Computed values

r²SCAN predicts that LaSc₂O₂N [P3̄m1] has a 11 component of the elastic stiffness tensor in Voigt notation of 341 GPa, a 12 component of the elastic stiffness tensor in Voigt notation of 81.8 GPa, a 13 component of the elastic stiffness tensor in Voigt notation of 98.2 GPa, a 33 component of the elastic stiffness tensor in Voigt notation of 294 GPa, a 44 component of the elastic stiffness tensor in Voigt notation of 124 GPa and a 14 component of the elastic stiffness tensor in Voigt notation of 0.2 GPa.
r²SCAN predicts that La2SnS5 [Pbam] has a 11 component of the elastic stiffness tensor in Voigt notation of 102 GPa, a 12 component of the elastic stiffness tensor in Voigt notation of 47.8 GPa, a 13 component of the elastic stiffness tensor in Voigt notation of 60.6 GPa, a 22 component of the elastic stiffness tensor in Voigt notation of 128 GPa, a 23 component of the elastic stiffness tensor in Voigt notation of 62.9 GPa and a 33 component of the elastic stiffness tensor in Voigt notation of 147 GPa.